According to LDA, a 2D form of monoclinic S4TeZr in C2/m (2-layer stack) has an ionization potential (IP) of 6.1 eV.
At the LDA level, the (10-10) surface of CsK2At3 in P-3m1 (4.5 Å film) (remark: doubtful: it includes the strain energy of another functional's geometry) shows an E_surf of 0.2 J/m².
At the r²SCAN+D3(BJ)-ATM level, an antimony-for-sulfur substitution (Sb(S)) in rhombohedral HgIn4P4S in R3m (on 1 of 4 sublattice sites) (remark: doubtful: the moment doesn't fit the electron count, so bands are partly filled on this k-mesh) shows a total magnetization of the cell of 0.778 μ_B and a maximum site-projected spin moment of 0.213 μ_B.
According to LAK, the (110) surface of GaAsO4 in C2221 (5.0 Å film) has a calculated E_g of 4.4 eV.
According to HSE, rhombohedral BSc3Tl in R-3m has a N(E) within ~0.4 eV of E_F of 0.639 states/eV per atom.
At the GGA-PBEsol level, the (111) surface of Ir6Al2B in Fm-3m (13.6 Å film) shows a N(E) within ~0.2 eV of E_F of 0.678 states/eV per atom.
According to vdW-DF-C09, rhombohedral ordered Cd0.75Zn0.25S0.75Te0.25 in R3m has a calculated widest gap in the density of states around E_F of 0.787 eV and a calculated HOMO-LUMO energy gap ΔE_HL of 0.787 eV.
According to r²SCAN, tetragonal AgCoY2(110) in P4/mmm (9.5-Å-thick slab) (remark: doubtful: it includes the strain energy of another functional's geometry) has an E_surf of 1.2 J/m².
At the r²SCAN level, the (11-20) surface of YCo2Zn in R3m (8.0 Å film) (remark: doubtful: it includes the strain energy of another functional's geometry) shows an E_surf of 1.8 J/m².
At the r²SCAN+SOC level, tetragonal AuIr2Zn3(110) in P4/mmm (4.4-Å-thick slab) shows a calculated E_g of 0.0 eV.
According to r²SCAN+SOC, cubic Al2CTa3 in P4132 has a calculated E_g of 0.0 eV.
At the r²SCAN level, a rhodium-for-nickel substitution (Rh(Ni)) in cubic CoCuNiTi in F-43m (on 1 of 8 sublattice sites) shows a ΔE_sub of -0.6 eV.
According to GGA-PBEsol, a neutral hydrogen interstitial (H(i)) in orthorhombic GaMn2Zn5 in Pbam (32-site supercell, all Δμ = 0 relative to the elemental phases) has a defect formation enthalpy ΔH_f of 0.4 eV.
At the GGA-PBEsol level, N substituting for O (site 3 of 3) in Ca2NiWO6 in P21/c (1 in 24) shows a total magnetization of the cell of 7 μ_B and a maximum site-projected spin moment of 1.542 μ_B.
At the SevenNet-0 (machine-learned potential) level, a neutral germanium monovacancy (V(Ge)) (site 5 of 9) in monoclinic Ge9Si2Sn in Cm (36-site supercell, all Δμ = 0 relative to the elemental phases) shows a defect formation enthalpy ΔH_f of 1.2 eV.
At the GGA-PBEsol level, an iron-for-chromium substitution (Fe(Cr)) in cubic Cr2TaW in Fm-3m (on 1 of 16 sublattice sites) shows a N(E) within ~0.4 eV of E_F of 0.613 states/eV per atom.